First-principles data

W$_{8}$CoNi (P4/m), 1 + 1 superlattice by PET-OMat-S (machine-learned potential) → bulk elastic modulus 257 GPa
GdAsO4 (I41/amd) by r²SCAN → ΔH$_{f}$ -2.61 eV atom⁻¹
Cd4SeTe3 (R3m) by GGA-PBEsol → lattice parameter along the a axis 4.523 Å, cell parameter along the c axis 44.25 Å, ρ$_{calc}$ 5.791 g/cm³, mean distance to the closest neighbouring atom 2.744 Å, mean bond length at the Cd site for 4-fold coordination 2.770 Å
cubic Laves phase ZrMn$_{2}$ by LDA → density of electronic states g(E) within roughly 0.4 eV on either side of the Fermi level 1.373 states/eV per atom, spin polarisation near the Fermi level 10.28 %, largest atomic spin magnetic moment 0.418 Bohr magnetons